Calculated properties

PBEsol gives cubic Pd2GeSi (Fm-3m) a formation energy of -0.31 eV/atom.

PBEsol gives tetragonal SrPtTe (I41md) a volume of 26.2 Å³/atom.

vdW-DF3-opt1 gives orthorhombic GaAl3N4 (Amm2) a volume of 10.8 Å³/atom.

PBEsol gives trigonal Zn6Se5S (P31m) a volume of 21.8 Å³/atom.

PBEsol gives cubic ZrRuFeSn (F-43m) (+2.4% uniaxial strain along [110], other dimensions held) a lowest optical phonon at the zone centre (negative if imaginary) of 178.6 cm⁻¹.

B3LYP predicts that rhombohedral KInO2 (R-3m) has a volume of 14.9 Å³/atom.

PET-MAD-S 1.6 (machine-learned potential) predicts that InGa4PSb4 (I-4) has a volume of 27.9 Å³/atom.

PBEsol predicts that monoclinic MoAl7 (P2/m) has a resistivity at 300 K of 25.0 μΩ cm.

r2SCAN+rVV10 gives cubic TiFeNiAl (F-43m) a magnetic moment of 0.25 μB/atom.

LDA predicts that hexagonal TiRhAs (P-62m) has a density of states within about 0.2 eV of the Fermi level of 0.629 states/eV per atom.

PET-OMAD-S (machine-learned potential) gives rhombohedral Sr2RuGa (R3m) (at 3 GPa) a lowest optical phonon at the zone centre (negative if imaginary) of 77.34 cm⁻¹.

HSE06 gives LiCo2Ge (Fm-3m) a calculated band gap of 0.00 eV.

r2SCAN gives tetragonal Rb2MgI4 (I4/mmm) (remark: doubtful: two programs disagree under PBEsol) a hole mass (harmonic mean over directions) of 1.460 m_e.

PBEsol predicts that orthorhombic Ca4Ir2Pt2C3N (Fmmm) has a volume of 16.8 Å³/atom.

SevenNet-l3i5 (machine-learned potential) predicts that orthorhombic Ti3VCN3 (Pmm2) has a lowest optical phonon at the zone centre (negative if imaginary) of 145.8 cm⁻¹.

SevenNet-0 (machine-learned potential) predicts that Rb2HfF4Cl2 (C2/m) has a lowest optical phonon at the zone centre (negative if imaginary) of 38.68 cm⁻¹.

r2SCAN gives tetragonal LaRuSn (P4/nmm) a resistivity from phonons at 300 K (in the basal plane) of 116.5 μΩ cm, a resistivity from phonons at 300 K (along c) of 101.1 μΩ cm, an electron-phonon coupling constant λ of 0.871 and an electrons' mean free path at 300 K of 1.931 nm.

r2SCAN predicts that monoclinic CsNaK4I6 (C2/m) has a bulk modulus of 12 GPa.

PET-OMat-S+D3(BJ) (machine-learned potential) predicts that trigonal SrCa2Se3 (P-3m1) (remark: without LO-TO splitting) has a highest zone-center phonon of 253 cm-1.

PBEsol gives LuNi4Au (F-43m) a formation energy of -0.41 eV/atom.

BEEF-vdW gives tetragonal CdZr2Al (P4/mmm) (remark: without LO-TO splitting) a highest zone-center phonon of 312 cm-1.

HSE06 predicts that In2C3N6 (R-3c) has a formation energy of 0.06 eV/atom.

HSE06 predicts that tetragonal Zn4Si (I4/m) has a calculated band gap of 0.00 eV.

r2SCAN gives orthorhombic PtZn3 (Pmm2) a resistivity at 300 K of 9.4 μΩ cm.

PBEsol gives rhombohedral RbBe2BO3F2 (R32) a lowest optical phonon at the zone centre (negative if imaginary) of 72.62 cm⁻¹, a mean electronic relative permittivity of 2.250, a long-wavelength refractive index (mean over directions) of 1.500 and a birefringence (extraordinary less ordinary index) of -0.081. In the lab, it shows a size of the birefringence of 0.073 (at 694.3 nm).

HSE06 predicts that rhombohedral MgBiO3 (R-3) (-1% biaxial strain in the (10-10) plane) has a lowest optical phonon at the zone centre (negative if imaginary) of 99.90 cm⁻¹.

rigid-ion Morse (force field) gives orthorhombic GeSiO4 (Cmmm) (-3% biaxial strain in the (001) plane) a volume of 8.5 Å³/atom.

r2SCAN predicts that tetragonal Ca2La4Sn2PN (I4/mmm) (remark: without LO-TO splitting) has a highest zone-center phonon of 354 cm-1.

HSE06 predicts that tetragonal BaScSiF (P4/nmm) (-0.75% biaxial strain in the (100) plane) has a volume of 24.9 Å³/atom.

PET-OMat-S (machine-learned potential) gives cubic In3BN4 (P-43m) (remark: without LO-TO splitting) a highest zone-center phonon of 654 cm-1.

PET-MAD-S 1.6 (machine-learned potential) predicts that tetragonal BaWO4 (-2% biaxial strain in the (001) plane) has an energy relative to the unstrained cell of 4.677 meV/atom and a mean in-plane stress, positive in tension of -2.278 GPa.

PBEsol gives trigonal ScAl5N6 (P3m1) (-3% biaxial strain in the (0001) plane) a volume of 10.6 Å³/atom.